Computed values

La3IrGa3Ge2 (#189) by DFT-r2SCAN => formation energy per atom -0.8 eV atom⁻¹